1. Co6HfSiGe5 (P6mm): GGA-PBEsol mean atomic volume 12.5 Å^3/atom
2. TaNb2N3 (Cm), [010] axis strained uniaxially by -0.75%: GGA-PBEsol mean atomic volume 10.6 Å^3/atom
3. SnSiO4 (C2): GGA-PBE mean atomic volume 18.5 Å^3/atom
4. AgCu11Al4 (P-4m2): MACE-MPA-0 (machine-learned potential) mean atomic volume 12.9 Å^3/atom